Calculations on In at the coincidence interface of Cu(111) with Ta-terminated rock-salt TaN(111) (one solute atom per 0.72 nm², matched at 13:9 surface cells, rotated by 13.9°, TaN strained by -2.3% and -2.3%) with r2SCAN meta-GGA (remark: not checked against measurements; an idealized interface, with no sites tried inside the TaN; the partner has distorted; the conductor would break within itself first) yield a free-surface segregation energy, solute on the TaN fracture surface, referenced to a substitutional site in bulk copper (negative if bound) of -1.14 eV.
Calculations on H trapped at a vacancy of Ru in RuSi in Pm-3m with r2SCAN meta-GGA (remark: not checked against measurements) yield a common logarithm of the vacancy content per matrix atom that puts half of the H in H–vacancy complexes at 100 °C of -14.0, a common logarithm of the vacancy content per matrix atom that puts half of the H in H–vacancy complexes at 400 °C of -7.9 and a common logarithm of the vacancy content per matrix atom that puts half of the H in H–vacancy complexes at 800 °C of -5.0.
Calculations on an O atom (bonded to 3 Ga at 1.88 to 1.90 Å) in amorphous Ga2O3 (defect-free, quenched sample 4) with HSE06 on r2SCAN geometries (remark: such values missed their lab check; a learned potential made the glass) yield an oxygen-17 quadrupolar coupling C_Q of 6.00 MHz.
With r2SCAN-D4/SMD//B3LYP-D4 with no outer waters, we obtain for the aqueous conversion of [La(H2O)9]³⁺ (tricapped trigonal prismatic, singlet) to [La(H2O)8]³⁺ (square antiprismatic, singlet) (balanced by liquid water) (remark: not checked against measurements) a standard Gibbs energy change at 25 °C of 10.3 kJ/mol.
With r2SCAN+rVV10, we obtain for the removal of one surface atom as SiBr2(g) on initially bare Si(100), with buckled dimers (p(2×2)), after adsorbing 1.7 HBr per nm² (1.18 nm² cell) (remark: not checked against measurements; an upper bound) an energy cost of removal at the easiest site found, with any ligands abstracted from the surface of 5.72 eV.
With r2SCAN+rVV10//rev-vdW-DF2, we obtain for the reaction Mo(OH)Cl* → Mo(OH)* + Cl* on Mo/N-terminated β-Mo2N(001) (remark: the same calculation in rev-vdW-DF2 missed its lab check) a forward barrier E_a,fwd, referenced to the adsorbed reactant of 0.78 eV.
Calculations on an O atom (neighbours Ga at 1.86 Å (which has 4 O), Zn at 1.95 Å (3 O), Zn at 2.00 Å (4 O), Zn at 2.02 Å (4 O); 3.37 Å from the defect) at an O vacancy (charge +1; the missing O was bonded to 4 Zn; nearest metals Zn at 1.8 Å, Zn at 1.9 Å, Zn at 2.4 Å, Zn at 3.0 Å and Zn at 3.1 Å) in amorphous gallium zinc oxide with an atomic Ga:Zn ratio of 1:5 with HSE06 on r2SCAN geometries (remark: not checked against measurements; a learned potential made the glass; this form is never the stable one in HSE06) yield an isotropic component of the ¹⁷O hyperfine tensor of -35.1 MHz, a smallest-magnitude principal value of the ¹⁷O hyperfine tensor of -28.1 MHz, a principal ¹⁷O hyperfine coupling constant of intermediate magnitude of -28.2 MHz and a ¹⁷O hyperfine tensor eigenvalue of greatest magnitude of -49.0 MHz.
Calculations on an In atom (neighbours O at 2.14, 2.16, 2.18, 2.19, 2.23 and 2.27 Å; nearest metal Zn at 3.08 Å; 6.01 Å from the defect) at an O vacancy (charge +1; the missing O was bonded to 2 In, 1 Ga and 1 Zn; nearest metals Zn at 2.2 Å, In at 2.3 Å, In at 2.3 Å, Ga at 2.5 Å and Zn at 3.3 Å) in amorphous InGaZnO4 with LAK on r2SCAN geometries (remark: not checked against measurements; a learned potential made the glass; the structure isn't a minimum in HSE06; it may ionize in a larger cell; the isotropic part lacks core polarization; this form is never the stable one in HSE06) yield an isotropic hyperfine parameter a for In-115 of 63.0 MHz, a smallest-magnitude principal value of the ¹¹⁵In hyperfine tensor of 61.9 MHz, an A_mid(¹¹⁵In) (hyperfine principal value of intermediate magnitude) of 61.9 MHz and a principal hyperfine parameter A_ii of ¹¹⁵In (largest in magnitude) of 65.3 MHz.
Calculations on the entrance-channel complex of the protolysis NbCl5(g) + (CH3)3CNH2(g) → Nb((CH3)3CNH)Cl4(g) + HCl(g) (singlet) with PW6B95-D3(BJ)//ωB97X-D3(BJ) (remark: not checked against measurements) yield an enthalpy at 298 K with respect to the infinitely separated reactants of -115.3 kJ/mol.
Calculations on an N atom (bonded to C) of gaseous hydrogen cyanide (HCN) (isolated molecule) with RPBE ΔSCF on r2SCAN+rVV10 geometries yield a N 1s ionization potential (IP, relative to vacuum, aligned to one experimental line) of 406.60 eV and a N 1s binding energy shift relative to N bonded to 3 H in gas-phase NH3 of 1.08 eV.
With r2SCAN+rVV10, we obtain for Al,Sc-codoped polar orthorhombic (Pca2_1) Hf0.5Zr0.5O2 with Al on 3.12% and Sc on 3.12% of the cation sites and compensating vacancies on 1.56% of the O sites (stress-free, one quasi-random Hf15Zr15AlScO63 cell, single domain, axis 1 the long one and 3 along the polarization as counted from fluorite) (remark: not checked against measurements) an e33 of -1.46 C m⁻², an e31 of -1.67 C m⁻², an e32 of -1.60 C m⁻², an e15 of -0.21 C m⁻² and an e24 of 0.71 C m⁻².
With optB88-vdW//rev-vdW-DF2, we obtain for the reaction CO2* → CO* + O* on Mo(110) precovered with 6.2 O per nm² (1.12 nm² cell) (remark: not checked against measurements) a ΔE_r (each adsorbed species calculated separately) of -1.55 eV.
With PBEsol on HSE06 geometries, we obtain for Cu on the Si site (CuSi) in α-quartz silicon dioxide (charge 0, spin 3/2, about C2 symmetry, nucleus: Si with 4 O at 1.61 Å, 5.84 Å from the atom with the most spin, mean of 2 alike) a net spin within the atom's Voronoi cell of 0.001 electrons.
With ωB97M-V//ωB97X-D3(BJ), we obtain for the gas-phase dissociative ionization e⁻ + Hf(NH2)(NMe2)3 → Hf(NH2)(NMe2)2 + NMe2⁺ + 2 e⁻ (remark: not checked against measurements; a ground state's spin is unsure; the ion is taken intact, though it has a lower isomer) a thermodynamic threshold energy at 0 K of 12.93 eV.
Calculations on an O atom (bonded to 4 In; 2.69 Å from the defect) at interstitial H (charge +1; as a hydroxyl; nearest metals In at 2.5 Å, In at 2.7 Å, In at 2.7 Å, In at 2.9 Å and In at 3.2 Å) in amorphous In-Ga oxide (In:Ga = 3:1) with LAK on r2SCAN geometries (remark: such values missed their lab check; a learned potential made the glass) yield an oxygen-17 quadrupolar coupling C_Q of -2.29 MHz.
Calculations on the reaction O-H* + SiH3Me → O-SiH2Me* + H2 (SiH3Me = methylsilane) on a-Al2O3 slab with 7.2 surface OH per nm² (1.11 nm² cell, gas at 10 Pa) with transition-state theory on r2SCAN+rVV10 (remark: this method missed its lab check on sticking probabilities; a higher saddle may lie on the way; includes a surface proton's move; one patch of a glass that a learned potential made; other bonds change too; the slab has a lower form) yield a log10 of the site-normalised net rate (s⁻¹) at 150 °C, parallel reactions not considered of -2.6, a log10 of the site-normalised net rate (s⁻¹) at 250 °C, parallel reactions not considered of -2.3, a log10 of the site-normalised net rate (s⁻¹) at 350 °C, parallel reactions not considered of -2.1 and a log10 of the site-normalised net rate (s⁻¹) at 450 °C, parallel reactions not considered of -1.9.
With LAK on r2SCAN geometries, we obtain for an In atom (neighbours O at 2.08, 2.12, 2.14, 2.14 and 2.20 Å; nearest metal Zn at 3.24 Å; 4.13 Å from the defect) at interstitial H (charge 0; as H on metal; nearest metals Zn at 1.7 Å, Zn at 1.7 Å, Ga at 2.5 Å, Zn at 2.9 Å and In at 3.4 Å) in amorphous In-Ga-Zn-O (In:Ga:Zn = 1:3:6) (remark: a learned potential made the glass; the structure isn't a minimum in HSE06; this form is never the stable one in HSE06) a s-orbital spin population in the atom's PAW sphere of -0.001 electrons, a p contribution to the atom's net spin in its projector augmented-wave (PAW) sphere of 0.001 electrons and an atomic d spin population ρ_d within the PAW radius of 0.001 electrons.
Calculations on the CTB on (10-12) in hexagonal Re (rhenium) in P63/mmc, no. 194 with r2SCAN meta-GGA (remark: rough) yield a normal displacement across the fault (positive for expansion) of 0.00 Å.
Calculations on wurtzite-type GaN with yttrium substituted on 8.33% of the cation sites ((0001) film at +3% biaxial strain, one quasi-random Ga44Y4N48 cell, single domain) with DFT-LDA (remark: not checked against measurements) yield an e33 of 1.60 C m⁻², an e31 of -0.27 C m⁻², an e15 of -0.17 C m⁻² and an e31,f piezoelectric coefficient of a substrate-clamped film of -0.80 C m⁻².
Calculations on tetrakis(dimethylamido)hafnium adsorbed on a full inhibitor layer of N,N-dimethylaniline (bound by PhNMe2 → C8H10N* + ½ H2; 1.9 per nm²) on clean Ru(0001) (1.57 nm² cell) with r2SCAN+rVV10 yield a minimum distance between hydrogen atoms of the molecule and hydrogen atoms of the inhibitors of 2.11 Å, a vertical position of the precursor's Hf atom relative to the topmost non-hydrogen atom of the unperturbed layer, positive above of 3.0 Å and a Bader charge of the adsorbate of 0.00 e.
With ωB97M(2)//PBE0-D3(BJ), we obtain for the gas-phase reaction V(OMe)4 → VH(OMe)3 + HCHO (remark: not checked against measurements) a ΔH(298 K) of reaction of 222.5 kJ/mol.
With rev-vdW-DF2//r2SCAN+rVV10, we obtain for the etch step (*Si)GeCl3 → *SiCl + GeCl2(g) (GeCl2 leaving; once the site has reacted with 2 Cl2) on Si0.5Ge0.5(100)-(2×1), with one Cl on each dimer atom (at a site where one Ge atom starts bonded to Cl at 2.17, Cl at 2.17, Cl at 2.17, Si at 2.52 Å, 1.22 nm² cell) (remark: r2SCAN+rVV10 missed its lab check on desorption; includes the strain of a crowded layer; one random arrangement of the alloy) a reaction energy including product desorption of -0.39 eV and a desorption energy of the gaseous reaction product of 0.34 eV.
Calculations on CaCl(g) + e⁻ → Ca(g) + Cl⁻(g) with ωB97M-V//ωB97X-D3(BJ) (remark: not checked against measurements) yield a thermodynamic threshold energy at 0 K of 0.48 eV.
Calculations on a complex of O on the C site and a vacancy on the C sublattice (OC–VC) in zincblende silicon carbide (in its lowest form at each charge) with r2SCAN meta-GGA (remark: not checked against measurements) yield a P_min (q = +2, E_F at VBM), lowest principal value of the elastic dipole tensor P_ij (P > 0 for expansion) of -20.5 eV, a middle of the three eigenvalues of the elastic dipole P, charge state q = +2, Fermi level pinned at the VBM, P > 0 for expansion of -6.8 eV and a highest principal component of the elastic dipole tensor, P_max (charge state +2, Fermi level at the valence band maximum, positive for expansion of the host) of 20.8 eV.